Calculated properties

r²SCAN+rVV10 predicts that wurtzite HgSe in P63mc has an interband imaginary permittivity ε″ at 3 eV of 7.2 and an interband imaginary permittivity ε″ at 5 eV of 4.2.
r2SCAN gives ordered Hf₀.₅Zr₀.₅Zn₂ in F4̄3m, No. 216 a μ_0M_s of 0.26 T and a Fermi-level spin polarization of 6 %.
r²SCAN+U predicts that SrZnVF₆ in P312, No. 149 has a volume per atom of 14.5 Å^3/atom.
r2SCAN gives CuPSe in Pnma, No. 62 a Vzz at the Se nucleus of 37.5 ×10²¹ V/m² and an EFG asymmetry parameter η at the Se site of 0.16.
r²SCAN+U gives AgMgCo2F8 in Amm2 a total magnetic moment per atom of 0.00 μB/atom.
r²SCAN+U shifted to the HSE06 gap predicts that Li₂Mn₅O₁₀ in P1̄, No. 2 has a n(589 nm) at 35° from c of 2.54, a refractive index at 589 nm in a direction 39° from the b axis of 3.06 and a refractive index n at 39° from [100] (λ = 589 nm) of 5.48.
r2SCAN gives La4Zn2Al in R-3m a total magnetic moment per atom of 0.00 μB/atom.
r2SCAN predicts that LiSr2TaN3F in Pbca has a ΔE_hull of 0.0 meV/atom, an E_coh per atom of 5.38 eV per atom, a density of 5.87 g/cm^3 and a formation energy E_f calculated with spin–orbit coupling (SOC) of -1.836 eV per atom.